1. O vacancy near the interface of HfO2/SiO2 on Si(001) (model 2), 1.6 Å into the amorphous SiO2 from interface 3, the second interface of SiO2 with HfO2, at a site bonded to 1 Hf + 2 Si: DFT-HSE06 (remark: one site in one model; shallow levels aren't counted) stable charge state throughout the Si band gap 0.00 e